Computed values

## MgO (Fm$\bar{3}$m), Ti-N pair ($\mathrm{Ti_{Mg}}$–$\mathrm{N_{O}}$), charge +1, atom: Ti with 1 N at 1.82 Å and 5 O at 2.04 to 2.25 Å, part of the defect
DFT (r2SCAN) results
ground-state partial charge on titanium from Bader analysis: 2.13 e

## hydroxylated ($\bar{1}$11) surface of monoclinic HfO$_{2}$ with 2.3 terminal and 2.3 bridging OH groups per nm², N atom (in C4H12N2Sn; bonded to 2 C and Sn, and to Hf of the surface) of the adsorbed product of the step O-H* + O-Sn(NMe2)3* → (O)2Sn(NMe2)2* + HNMe2 (earlier: Sn(NMe2)4 binds at O-H and loses NMe2 as HNMe2), coverage = 0.76/nm2
r2SCAN on r2SCAN+rVV10 geometries results
remark: the product may have lower forms
Bader effective charge of nitrogen in the ground state: -1.23 e
Bader atomic charge q(N) in the core-hole final state, hole charge counted: -1.19 e
increase in the adsorbate's Bader electron population with the core hole (an overestimate of the charge transfer): 0.27

## bare 4H-polytype SiC(11$\bar{2}$0), surface Si atom (bonded to 3 C, and to O of the adsorbate; level with the adsorbate-free surface's top heavy atom; one of 2 alike) beside reacted acetic acid (split into C2H3O2 (on C and Si) and H (on C)), coverage = 0.93/nm2
r2SCAN ΔSCF on r2SCAN+rVV10 geometries results
remark: other products may be lower
binding energy E$_{b}$ of the silicon 2p3/2 level with respect to the vacuum level of the surface without adsorbates (calibrated to one measured line): 105.56 eV
XPS chemical shift of Si 2p3/2 from the substrate component: 0.03 eV
initial-state term of ΔE$_{B}$(Si 2p3/2) relative to the substrate line: -0.30 eV
Si 2p3/2 XPS shift due to final-state effects, measured from the substrate's own peak: 0.33 eV

## N$_{2}$H$_{4}$* → 2 NH$_{2}$* on Cl-precovered Ru(0001) (5.9 Cl/nm²), slab area 1.02 × 10⁻¹⁴ cm² per cell
harmonic transition-state theory on r2SCAN+rVV10//rev-vdW-DF2 results
remark: the same calculation in rev-vdW-DF2 missed its lab check on clean surfaces' barriers
log10 of the forward rate constant in s⁻¹ at 200 °C: 7.5
log10 of the forward rate constant in s⁻¹ at 300 °C: 8.5
log10 of the forward rate constant in s⁻¹ at 400 °C: 9.2
log10 of the backward rate constant in site⁻¹ s⁻¹ at 300 °C and unit coverages: -1.7

## BN, N recoil, h-BN structure, bonded to 3 B, 192-atom cell, 0 K, r2SCAN+rVV10 lattice parameters, PKA direction [1 -0.55 -0.45 -0.43] in four-index notation, 45° off-bond, 0.6 Å impact parameter on the N atom 5.0 Å ahead, individual trajectory, recoil energy 24.8 eV
HSE06 on r2SCAN geometries results
remark: not checked against measurements
total formation energy of the relaxed residual defects: 9.43 eV

## HfSiO$_{4}$ (I4$_{1}$/amd), Y-Al pair ($\mathrm{Y_{Hf}}$–$\mathrm{Al_{Si}}$), charge -1, spin 1/2, about Cs symmetry, nucleus: Y with 8 O at 2.17 to 2.40 Å, part of the defect, 2.28 Å from the atom with the most spin
r2SCAN on HSE06 geometries results
spin-up minus spin-down electron count in the atom's Voronoi cell: -0.005 electrons

## regular Ge-Ge bond with 2 added H atoms near the nitrided GeO$_{2}$/Ge(001) interface, d$_{int}$ = 1.1 Å (in Ge, from interface #2)
DFT (r2SCAN) results
remark: one site in one model; not checked against measurements
binding energy (positive if bound) relative to 2 separate atoms of interstitial H 7.2 Å into the Ge (Fermi level at the VBM of Ge): 2.15 eV
binding energy (positive if bound) relative to 2 separate atoms of interstitial H 7.2 Å into the Ge (Fermi level at mid-gap of Ge): 2.41 eV
binding energy (positive if bound) relative to 2 separate atoms of interstitial H 7.2 Å into the Ge (Fermi level at the CBM of Ge): 2.33 eV

## (0001)-oriented α-Al$_{2}$O$_{3}$ with a hydroxylated surface (15.3 bridging OH sites/nm²), gain peak (mostly the antisymmetric deformation of CH3 bonded to C) in the infrared difference spectrum (after less before, reacting groups only, field normal to the surface, 20 cm-1 line width) of the step Ru(dmbd)(CO)3 → Ru(dmbd)(CO)2* + CO (dmbd = 2,3-dimethylbutadiene), computational cell 1.4 nm² in area
r2SCAN+rVV10 results
remark: such values missed their lab check in r2SCAN+rVV10; the product may have lower forms
wave number (harmonic): 1502 1/cm

## amorphous InZnO_x (In/Zn = 1/2), O atom (of a hydroxyl; neighbours In at 2.10 Å (which has 6 O), Zn at 2.11 Å (4 O), Zn at 2.43 Å (5 O); H at 0.968 Å; 0.97 Å from the defect) at interstitial H (charge +1; as a hydroxyl; nearest metals Zn at 2.5 Å, In at 2.6 Å, Zn at 2.6 Å, Zn at 2.6 Å and In at 3.0 Å)
LAK ΔSCF on r2SCAN geometries results
remark: a learned potential made the glass; includes a lasting rearrangement of the glass; without the cell's charged background, about 0.2 eV higher per unit of positive charge
core-electron binding energy shift ΔCEBE of O 1s from the O mean in the defect-free film: 1.50 eV

## amorphous SiO2 with 4.1 F per nm², etch step (*O)SiF3 + *Si-F → *O-*Si + SiF4(g) (SiF4 leaving, with a neighbour's F; once the site has reacted with 2 HF), at the Si that starts bonded to F at 1.56, F at 1.57, F at 1.57 and O at 1.60 Å, whose 1.60 Å bond breaks, 1.45 nm² cell
HSE06-D3(BJ)//r2SCAN+rVV10 results
remark: one edge is a state of the slab's back; one patch of a glass that a learned potential made; one site of one small amorphous model; the surface is metastable, as it has a lower form
calculated thin-slab bandgap (before the etch step, surface states included): 7.71 eV
E$_{HOMO}$ − E$_{vac}$ of the slab before reaction: -9.68 eV
lowest unoccupied level of the slab relative to the vacuum level before reaction: -1.97 eV
calculated transition-state bandgap of the thin slab with surface states: 7.26 eV
calculated electronic gap of the thin product slab (surface states included, no gas-phase products present): 7.43 eV
E$_{HOMO}$ of the reacted slab (E$_{vac}$ = 0, any gas product removed): -9.62 eV

## the gas-phase ion-pair formation e⁻ + Y(NH2)(OiPr)2 → Y(NH2)(OiPr)⁺ + OiPr⁻ + e⁻
ωB97M-V//ωB97X-D3(BJ) results
remark: not checked against measurements
reaction threshold energy from thermochemistry at 0 K: 8.55 eV

## (111) surface of germanium with every outermost atom terminated by a single hydrogen atom, etch step (*Ge)2GeF2 + HF(g) + HF(g) → (*Ge)GeF3 + *GeH + HF(g) (HF breaking the Ge-Ge back bond, with a second HF as the proton's relay; once the site has reacted with 1 HF), simulation box with 1.25 nm² in-plane area
HSE06-D3(BJ)//r2SCAN+rVV10 results
remark: not checked against measurements
energy of co-adsorption of both molecules prior to reaction (exothermic negative): -0.86 eV
reaction energy ΔE$_{r}$ (free reactants → free products): 0.05 eV
energy change on forming the adsorbed products from the separated reactants: -0.25 eV
desorption energy E$_{des}$ of the volatile product: 0.30 eV

## aqueous cleavage of the Si-O bond of Si(OH)F2-OH by two HF, extra explicit H2O: 3, etchant: 1 mol/L, preassociated, mechanism: associative
PBE0-D3(BJ)/SMD//B3LYP-D4 results
remark: this method missed its lab check; the change with temperature is unreliable
base-10 logarithm of the per-bond Eyring rate in s⁻¹ at 80 °C and a pre-associated etchant concentration of 1 mol L⁻¹: 4.9

## one adsorbed Co atom on an Ir(110) substrate
transition-state theory on r2SCAN+rVV10 with PBEsol's prefactor results
remark: this method missed its lab check on barriers; the program warned about an electronic state; the slab's magnetism may be an artefact
hopping rate per path in the second easiest direction at 25 °C: 6.3e-12 s⁻¹
hopping rate per path in the second easiest direction at 100 °C: 3.4e-07 s⁻¹
hopping rate per path in the second easiest direction at 250 °C: 0.084 s⁻¹
hopping rate per path in the second easiest direction at 400 °C: 82 s⁻¹

## amorphous InGaO_x (In/Ga = 1/5), H atom (of a hydroxyl; nearest O at 0.972 and 2.16 Å; its O has Ga at 1.90 Å (which has 4 O), In at 2.27 Å (6 O), In at 2.35 Å (6 O)) at interstitial H (charge +1; as a hydroxyl; nearest metals Ga at 2.3 Å, In at 2.6 Å, Ga at 2.7 Å, In at 2.9 Å and In at 2.9 Å)
HSE06 on r2SCAN geometries results
remark: such values missed their lab check, which had only other elements; a learned potential made the glass
²H quadrupole coupling constant C_Q: 0.277 MHz
η (EFG): 0.08

## Cl_O in amorphous In-Ga-Zn-O (In:Ga:Zn = 2:1:1), average over sites
HSE06 (relaxed in HSE06) + transition-state theory with r2SCAN prefactors results
remark: a learned potential made the glass; not checked against measurements; a lower hop is often missed; one hop doesn't show how mobile it is
log₁₀(k/s⁻¹) for the lowest-barrier Cl hop to another site, q = +1, 100 °C: -10.7
log₁₀(k/s⁻¹) for the lowest-barrier Cl hop to another site, q = +1, 250 °C: -3.9
log₁₀(k/s⁻¹) for the lowest-barrier Cl hop to another site, q = +1, 400 °C: -0.2

## an As vacancy with added 2 F near the interface of Al2O3 on As-terminated In0.5Ga0.5As(001), 1.1 Å into the In0.5Ga0.5As from interface 1, the upper As-terminated (001) face of In0.5Ga0.5As against Al2O3
HISS results
remark: one site in one model; one charge is only metastable; the same calculation in HSE06 missed its lab check
E$_{t}$ − E$_{v}$ (+1/0), In$_{0.5}$Ga$_{0.5}$As: 1.19 eV
E$_{t}$ − E$_{v}$ (+1/-1), In$_{0.5}$Ga$_{0.5}$As: 1.04 eV
E$_{t}$ − E$_{v}$ (0/-1), In$_{0.5}$Ga$_{0.5}$As: 0.89 eV

## amorphous phase of MgSiO$_{3}$, reaction Mg-O + H2 → Mg-H + H-O of one molecule with one Mg-O bond, averaged over 3 representative bonds
rev-vdW-DF2 on r2SCAN+rVV10 geometries results
remark: barely checked against measurements; a learned potential made the glass; probably about 0.2 eV too low, to judge by coupled cluster on molecules; the search is unsure in glasses with a metal; many such bonds gave no path; at some sites the attacked bond doesn't fully break; at some sites a higher saddle may lie on the way
relative TS energy ΔE$_{TS}$ (w.r.t. the gas-phase reactant and guest-free glass): 2.31 eV

## Si–Si scission by aqueous N(CH$_{3}$)$_{4}$⁺/OH⁻ in SiHF$_{2}$-SiH$_{3}$ (Si cluster model), 3 more waters included explicitly, 1 mol dm⁻³ etchant with its components already associated, proceeds associatively, not by the lowest path found
LC-ωPBE-D3(BJ)/SMD//B3LYP-D4 results
remark: this method missed its lab check; rough, as a constrained structure stands in for a saddle
maximum Gibbs energy rise from the reactants or any minimum to a later transition state at 25 °C: 69.1 kJ mol⁻¹

## NH$_{2}$ adsorbed on hydroxylated rutile SnO$_{2}$(110), with 4.7 terminal OH and 4.7 bridging OH per nm², molecularly adsorbed at 0.78 per nm²
r2SCAN+rVV10 results
remark: at best metastable, as a reacted form is lower in r2SCAN+rVV10
distortion energy of the surface on adsorption: 0.09 eV
molecular deformation energy on adsorption: 0.00 eV
adsorbate-surface interaction energy relative to the deformed fragments: -0.55 eV
dispersion component of the adsorption energy from the nonlocal correlation functional: -0.11 eV
change in zero-point vibrational energy on adsorption: 0.09 eV

## gas-phase dissociative electron attachment e⁻ + ScCp2H → ScCp2 + H⁻
PBE0-D3(BJ)//ωB97X-D3(BJ) results
remark: not checked against measurements
reaction threshold energy from thermochemistry at 0 K: 2.13 eV

## amorphous InGaO_x (In/Ga = 3/1), O atom (neighbours Ga at 1.86 Å (which has 4 O), In at 2.09 Å (5 O), In at 2.22 Å (5 O); 2.57 Å from the defect) at an O vacancy (charge 0; the missing O was bonded to 3 In and 1 Ga; nearest metals Ga at 1.6 Å, In at 2.0 Å, In at 2.3 Å, In at 2.7 Å and Ga at 3.4 Å), 1 eV smearing, energy calibration from the experimental ZnO peak position
LAK with a full core hole on r2SCAN geometries results
remark: not checked against measurements; a learned potential made the glass; it may ionize in a larger cell
O K-edge absorption cross section at the 1st of 3 peaks: 0.89 Mb
cross section at the 2nd of 3 maxima in the O K-edge NEXAFS: 0.87 Mb
peak absorption cross section σ$_{peak}$ at the oxygen K edge (3rd peak out of 3): 0.49 Mb

## SiO2 on Si(110), Si dangling bond (backed by three Si, a centre of the Pb family) near the interface, 0.9 Å into the Si from interface 1, total charge 0, reaction: Si• + H2 → Si-H + H
LC-ωPBE results
remark: one path at one site in one model; the same calculation in HSE06 missed its lab check
reaction energy from isolated reactants to isolated products: 0.96 eV

## a-In–Ga–Zn–O with cation ratio In:Ga:Zn = 1:3:6, 42 Zn atoms, non-defective cell, melt-quench realization 8
r2SCAN with semicore states results
remark: such values missed their lab check; a learned potential made the glass
absolute zinc-67 quadrupolar coupling C_Q averaged over all zinc atoms: 24.6 MHz
average absolute ⁶⁷Zn NQCC (C_Q) across the 3 sites bonded to 3 O atoms: 55.8 MHz
average absolute ⁶⁷Zn NQCC (C_Q) across the 36 sites bonded to 4 O atoms: 22.2 MHz
average absolute ⁶⁷Zn NQCC (C_Q) across the 3 sites bonded to 5 O atoms: 21.7 MHz